Computed values

compound & space group & system & method & remark & energy of substitution [eV] \\
\hline
triclinic hafnium tantalum selenide (Hf₄TaSe₁₀) & P1̄, triclinic & Ti dopant on a Hf site (site 1 of 2), on 1 of 8 sublattice sites & optB86b-vdW & doubtful: it includes the strain energy of another functional's geometry & 0.65 \\
orthorhombic magnesium vanadium oxide (MgVO₃) & Cmcm, orthorhombic & N dopant on an O site (2-fold site), on 1 of 24 sublattice sites & DFT (PBEsol) & - & 3.15 \\
tetradymite-type Bi₂Te₂Se & - & As dopant on a Bi site, on 1 of 14 sublattice sites & r2SCAN+D4 & - & 0.85 \\
cubic lithium nickel hydride (LiNiH₃) & Pm3̄m, cubic & N dopant on a H site, on 1 of 24 sublattice sites & DFT (PBEsol) & doubtful & 2.01 \\
CdInSbS & R3m & Ag substituting for Cd, 1 in 7 & DFT (PBEsol) & doubtful & 0.74 \\
orthorhombic zirconium palladium silicide (ZrPdSi) & Pnma, orthorhombic & Nb dopant on a Zr site, on 1 of 8 sublattice sites & PET-OMat-S (machine-learned potential) & - & 0.92 \\
monoclinic B₄P₂AsSb & Cm, monoclinic & Sn dopant on an As site, on 1 of 4 sublattice sites & DFT (PBEsol) & - & 1.72 \\
W2STe3 & Pmn21 & P substituting for S, 1 in 4 & vdW-DF3-opt1 & doubtful: it includes the strain energy of another functional's geometry & 1.48 \\
L21 ScAg₂In & - & Zn dopant on an Ag site, on 1 of 16 sublattice sites & DFT (PBEsol) & - & 0.04 \\
orthorhombic Hf-Co-Ga compound Hf₃Co₃Ga & Cmcm, orthorhombic & Si dopant on a Ga site, on 1 of 6 sublattice sites & HSE06 hybrid DFT & doubtful: it includes the strain energy of another functional's geometry & -0.42 \\
rhombohedral lanthanum zirconium nitride (LaZrN₂) & R3̄m, rhombohedral & Mo dopant on a Zr site, on 1 of 7 sublattice sites & DFT (PBEsol) & - & 3.31 \\
hexagonal hafnium gold zinc carbide (Hf₄AuZnC₂) & P6̄m2, hexagonal & B dopant on a C site, on 1 of 8 sublattice sites & r2SCAN+D3(BJ)-ATM & - & 1.26 \\
WMo2VTe8 & P-6m2 & Sb substituting for W, 1 in 4 & vdW-DF2 & doubtful: it includes the strain energy of another functional's geometry & 1.96 \\
hexagonal Mg-Sc-Pd compound Mg₂Sc₃Pd₃ & P6₃/mcm, hexagonal & Lu dopant on a Sc site, on 1 of 12 sublattice sites & SCAN+rVV10 & doubtful: it includes the strain energy of another functional's geometry & -0.04 \\
monoclinic yttrium rhodium silicide (Y₂RhSi₂) & C2/m, monoclinic & Ag dopant on a Rh site, on 1 of 6 sublattice sites & WC & doubtful: it includes the strain energy of another functional's geometry & 1.69 \\
zirconium tin sulfide (ZrSnS₄) & - & Bi dopant on a Sn site in a sheet, on 1 of 6 sublattice sites & GAM & doubtful: it includes the strain energy of another functional's geometry & 0.91 \\
reidite (ZrSiO4) & I41/a & Cr substituting for Zr, 1 in 8 & HSE06 hybrid DFT & doubtful: it includes the strain energy of another functional's geometry & 8.05 \\
trigonal In₂Ga₄P₅As & P3m1, trigonal & Cd dopant on a Ga site (site 2 of 4), on 1 of 16 sublattice sites & DFT-LDA & doubtful: it includes the strain energy of another functional's geometry & 1.18 \\
wolframite-type scandium orthotantalate & - & Pb dopant on a Sc site, on 1 of 4 sublattice sites & DFT (PBEsol) & - & 7.64 \\
indium monoantimonide-IV & Cmcm, orthorhombic & Li dopant on an In site (site 1 of 2), on 1 of 12 sublattice sites & r2SCAN meta-GGA & doubtful: it includes the strain energy of another functional's geometry & -0.36 \\
orthorhombic La-Ru-Au compound La₅Ru₂Au & Fmmm, orthorhombic & Ni dopant on a Ru site, on 1 of 8 sublattice sites & DFT-LDA & doubtful: it includes the strain energy of another functional's geometry & 0.18 \\
ZnTe & P6422 & Be substituting for Zn, 1 in 12 & DFT-LDA & doubtful: it includes the strain energy of another functional's geometry & 0.27 \\
tetragonal cadmium aluminum telluride (CdAl₂Te₄) & P4̄2m, tetragonal & Ge dopant on an Al site, on 1 of 8 sublattice sites & MACE-MPA-0 (machine-learned potential) & - & 1.35 \\
Mn2CoZn & P4mm & Cu substituting for Co, 1 in 8 & MACE-MPA-0 (machine-learned potential) & - & 0.26 \\